DFT results

Calculations on PdNi<sub>2</sub>Sn [P4/mmm] with PBEsol+DMFT yield a largest lasting magnetic moment of any d shell in the paramagnetic regime of 0.117 Bohr magnetons, a largest unscreened (instantaneous) d-shell local moment of 0.984 Bohr magnetons and a quasiparticle mass renormalization of 1.614.

Calculations on RuNi<sub>3</sub>Cu<sub>4</sub> [Cmm2] (sheared by +3.38% between the [010] and [100] axes) with PBEsol+DMFT yield a largest lasting magnetic moment of any d shell in the paramagnetic regime of 0.437 Bohr magnetons, a largest unscreened (instantaneous) d-shell local moment of 1.517 Bohr magnetons and a quasiparticle mass renormalization of 1.772.

With PBEsol+DMFT, we obtain for ZrNi<sub>2</sub>Si<sub>2</sub> [I4/mmm] (sheared by +6.75% between the [100] and [001] axes) a largest lasting magnetic moment of any d shell in the paramagnetic regime of 0.055 Bohr magnetons, a largest unscreened (instantaneous) d-shell local moment of 0.966 Bohr magnetons and a quasiparticle mass renormalization of 1.141.

With PBEsol+DMFT, we obtain for RuCo3Ni3 [R3m] (+0.75% biaxial strain in the (0001) plane) a largest lasting magnetic moment of any d shell in the paramagnetic regime of 1.008 Bohr magnetons, a largest unscreened (instantaneous) d-shell local moment of 1.700 Bohr magnetons and a quasiparticle mass renormalization of 2.297.

Calculations on cobalt metastannate (CoSnO<sub>3</sub>) [R-3] ([0001] axis strained uniaxially by -1%) with PBEsol+DMFT yield a largest lasting magnetic moment of any d shell in the paramagnetic regime of 2.886 Bohr magnetons and a largest unscreened (instantaneous) d-shell local moment of 2.908 Bohr magnetons.

Calculations on MnOsSi<sub>2</sub> [P2<sub>1</sub>] with PBEsol+DMFT yield a largest lasting magnetic moment of any d shell in the paramagnetic regime of 0.690 Bohr magnetons, a largest unscreened (instantaneous) d-shell local moment of 1.955 Bohr magnetons and a quasiparticle mass renormalization of 1.611.

With PBEsol+DMFT, we obtain for Ta<sub>5</sub>Mo [P-3m1] a largest lasting magnetic moment of any d shell in the paramagnetic regime of 0.030 Bohr magnetons, a largest unscreened (instantaneous) d-shell local moment of 1.734 Bohr magnetons and a quasiparticle mass renormalization of 1.012.

With PBEsol+DMFT, we obtain for MoMnAs [P4/nmm] ([100] axis strained uniaxially by +1.5%) a largest lasting magnetic moment of any d shell in the paramagnetic regime of 3.014 Bohr magnetons and a largest unscreened (instantaneous) d-shell local moment of 3.299 Bohr magnetons.

With PBEsol+DMFT, we obtain for Co<sub>2</sub>Pt<sub>2</sub>PdNi [P4mm] (ε<sub>biax</sub> = +1.5% in the (001) plane) a largest lasting magnetic moment of any d shell in the paramagnetic regime of 1.654 Bohr magnetons, a largest unscreened (instantaneous) d-shell local moment of 1.916 Bohr magnetons and a quasiparticle mass renormalization of 3.635.

Calculations on ZrRuFeSn [F-43m] with PBEsol+DMFT yield a largest lasting magnetic moment of any d shell in the paramagnetic regime of 0.166 Bohr magnetons, a largest unscreened (instantaneous) d-shell local moment of 1.722 Bohr magnetons and a quasiparticle mass renormalization of 1.469.

Calculations on MgCoMn<sub>2</sub>B [P4/mmm] with PBEsol+DMFT yield a largest lasting magnetic moment of any d shell in the paramagnetic regime of 3.086 Bohr magnetons and a largest unscreened (instantaneous) d-shell local moment of 3.320 Bohr magnetons.

Calculations on Hf<sub>2</sub>VS<sub>6</sub> [R-3] with PBEsol+DMFT yield a largest lasting magnetic moment of any d shell in the paramagnetic regime of 1.047 Bohr magnetons, a largest unscreened (instantaneous) d-shell local moment of 1.901 Bohr magnetons and a quasiparticle mass renormalization of 1.956.

With PBEsol+DMFT, we obtain for Cr<sub>2</sub>Al<sub>9</sub> [P2<sub>1</sub>/c] a largest lasting magnetic moment of any d shell in the paramagnetic regime of 0.773 Bohr magnetons, a largest unscreened (instantaneous) d-shell local moment of 2.135 Bohr magnetons and a quasiparticle mass renormalization of 1.617.

Calculations on Hf<sub>2</sub>Cr<sub>2</sub>AlC<sub>3</sub> [P6<sub>3</sub>/mmc] with PBEsol+DMFT yield a largest lasting magnetic moment of any d shell in the paramagnetic regime of 1.104 Bohr magnetons, a largest unscreened (instantaneous) d-shell local moment of 2.196 Bohr magnetons and a quasiparticle mass renormalization of 2.197.

With PBEsol+DMFT, we obtain for Co<sub>2</sub>AlSn [Cmcm] a largest lasting magnetic moment of any d shell in the paramagnetic regime of 0.346 Bohr magnetons, a largest unscreened (instantaneous) d-shell local moment of 1.342 Bohr magnetons and a quasiparticle mass renormalization of 1.697.

With PBEsol+DMFT, we obtain for HfNi<sub>2</sub>Si<sub>2</sub> [I4/mmm] a largest lasting magnetic moment of any d shell in the paramagnetic regime of 0.049 Bohr magnetons, a largest unscreened (instantaneous) d-shell local moment of 0.963 Bohr magnetons and a quasiparticle mass renormalization of 1.134.